Simulation summary

stannite-type Cu2HgSnTe4, +0.75% (001) biaxial strain
functional: r2SCAN
remark: without LO-TO splitting
highest-frequency Γ mode without LO–TO splitting: 185 cm^-1

Sn3As2SeS5 (space group No. 1), +1% (010) biaxial strain, out-of-plane dimension fixed
functional: PBEsol
wavenumber of the lowest-lying optical phonon at the Brillouin zone centre (negative if imaginary): 36.83 cm^-1

BaCoIn3 (space group No. 221)
functional: r2SCAN
E_form: -0.27 eV/atom

wurtzite magnesium selenide
functional: DD-RSH-CAM
calculated lowest direct band-gap energy E_dir: 4.302 eV
experiment: MgSe (zinc blende, F-43m): band gap 4.05 eV (300 K)

La2Pd2O5 (space group No. 84)
functional: PBEsol
wavenumber of the lowest-lying optical phonon at the Brillouin zone centre (negative if imaginary): 98.08 cm^-1
mean high-frequency relative permittivity: 7.490
n_avg (long-wavelength limit, mean over directions): 2.737

rock-salt calcia (space group No. 225), +0.8% (111) biaxial strain
functional: SevenNet-l3i5 (machine-learned potential)
energy relative to the unstrained structure: 1.218 meV atom⁻¹
half-trace of the in-plane stress tensor (compression negative): 1.704 GPa

Ba2Bi3 (space group No. 71), +2% (001) biaxial strain
functional: PBEsol
mean density of states in a window of roughly ±0.2 eV centred on E_F: 0.487 states/eV per atom
energy relative to the unstrained structure: 7.708 meV atom⁻¹
half-trace of the in-plane stress tensor (compression negative): 1.585 GPa

CuAl (space group No. 67), using the AgAl cell parameters
functional: BEEF-vdW
calculated VBM–CBM gap: 0.00 eV
experiment: unstrained CuAl (body-centered orthorhombic): band gap 0 eV (metallic, no gap)

La2Y2PSbBi2 (space group No. 10), -2.4% (100) biaxial strain
functional: r2SCAN
calculated VBM–CBM gap: 0.00 eV

In2PSb (space group I-42d)
functional: PET-MAD-S 1.6 (machine-learned potential)
E_form: -0.28 eV/atom

Li2InCl3 (space group No. 71)
functional: PET-MAD-S 1.6 (machine-learned potential)
E_form: -1.67 eV/atom

Ca2Cu (space group No. 139)
functional: r2SCAN
product of resistivity and electron mean free path along the c direction: 13.41 10⁻¹⁶ Ω m²